Computed values

According to r²SCAN+rVV10 with HSE06 band edges, P6_3/mmc WSe2(0001)/Pca2_1 Bi2MoO6(100) has a ΔE_v (WSe2 relative to Bi2MoO6) of 2.57 eV and a ΔE_c (WSe2 relative to Bi2MoO6) of 0.941 eV.
At the r²SCAN+rVV10 with HSE06 band edges level, Pnma Ca2Si(011)/Pnnm InS(100) shows a ΔE_v (Ca2Si relative to InS) of 1.66 eV and a ΔE_c (Ca2Si relative to InS) of 0.452 eV.
According to r²SCAN+rVV10, P6/mmm SrPd5(10-10) on a P-31m Ta2N(0001) substrate, lattice match 3 has an ideal work of separation (W_sep) of 5.07 J/m2, a shortest interatomic distance across the interface of 2.40 Å and a contact potential difference of 0.443 eV.
According to r²SCAN+rVV10, P6_3/mmc Mg(0001) on a P6_3/mmc LiO(11-20) substrate, lattice match 3 has a shortest interatomic distance across the interface of 1.88 Å and an interface dipole of 0.498 eV.
According to r²SCAN+rVV10 with HSE06 band edges, Fm-3m LiCl(100)/P6_3mc ZnO(10-10) has a ΔE_v (LiCl relative to ZnO) of -1.09 eV and a ΔE_c (LiCl relative to ZnO) of 4.29 eV.
At the r²SCAN+rVV10 with HSE06 band edges level, a bilayer with PtSe2 on top of GeSe shows a ΔE_c (PtSe2 relative to GeSe) of -0.777 eV.
At the a dielectric-dependent hybrid + spin-orbit coupling level, the junction between BaTi0.75Sn0.25O3 and SrSnO3 on BaTi0.75Sn0.25O3(001) shows a ΔE_v (BaTi0.75Sn0.25O3 relative to SrSnO3) of 0.667 eV, a calculated energy gap of BaTi0.75Sn0.25O3 of 3.47 eV and a calculated energy gap of SrSnO3 of 4.36 eV.
At the r²SCAN+rVV10 level, P-6m2 TaN(10-10) on Pnma NiSi(111) shows an ideal work of separation (W_sep) of 2.28 J/m2, a shortest interatomic distance across the interface of 1.79 Å and a contact potential difference of 0.902 eV.